First-principles data

Σ3(112) GB in pure Mo; r2SCAN (on a learned potential's structure, mesh ang: 32); grain boundary energy per unit area 0.71 J/m2